Q: What does PBEsol+DMFT give for niobium monoselenide (NbSe) (space group P6̄m2)?
A: The largest lasting moment of a d shell in the paramagnet is 0.151 μB, the largest instantaneous moment of a d shell is 1.752 μB and the mass enhancement of the quasiparticles is 1.141.

Task: estimate the PBE0 result for N at the O position (site 1 of 3) in zinc metasilicate (ZnSiO₃) (space group R3m) (x_N = 16.7%).
Answer: theoretical widest gap near the Fermi level 2.378 eV, theoretical gap between filled and empty levels 2.378 eV, net spin moment of the cell 1 μB and largest spin moment on one atom 0.581 μB

Task: estimate the PBEsol result for In at the Sb position in Pd₆Sb₃Y₂ (space group P31m) (1 out of 9).
Answer: density of states within about 0.4 eV of the Fermi level 0.450 states/eV per atom

Task: estimate the PBEsol result for Mo at the Sr position in cubic perovskite strontium ferrate(IV) (space group Pm3̄m) (1 out of 7).
Answer: change in volume per atom 0.420 %

Q: What does r2SCAN give for the (112̄0) I₆KMnSb surface (space group P312) (3.8 Å thick film) (remark: doubtful: the result may have an error that comes from the set-up or the analysis)?
A: The largest spin moment on one atom is 4.505 μB.

Task: estimate the r2SCAN result for a (010) film of Ca6Pt5Ag (about 7 Å thick ({110} on the underlying cubic axes), with Mg for the outermost Ca) (remark: doubtful).
Answer: density of states within about 0.2 eV of the Fermi level 0.339 states/eV per atom

Task: estimate the r2SCAN+D3(BJ) result for K at the Sr position in Bi₂O₄Sr (space group C2/m) (1 out of 4).
Answer: theoretical widest gap near the Fermi level 2.440 eV and theoretical gap between filled and empty levels 0.511 eV

Task: estimate the HSE06 result for a substitutional In impurity in fcc copper (1 out of 27) (remark: doubtful: it includes the strain energy of another functional's geometry).
Answer: substitution energy 0.0 eV

Q: What does PBEsol give for the (101) Cs₂Ga₃ surface (space group I4/mmm) (5.8 Å thick film)?
A: The electron affinity is 1.3 eV.

Task: estimate the HSEsol result for the (100) surface of PuOBr (space group P4/nmm) (8.1 Å film).
Answer: largest spin moment on one atom 4.325 μB

Q: What does r2SCAN+SOC give for the (10-10) surface of Sr2Pt3Zn6 (space group P-62m) (20.0 Å film)?
A: The density of states within about 0.2 eV of the Fermi level is 0.365 states/eV per atom.

Q: What does HSE06 give for the (110) Mo₂Ti surface (space group I4/mmm) (4.4 Å thick film)?
A: The theoretical band gap is 0.0 eV.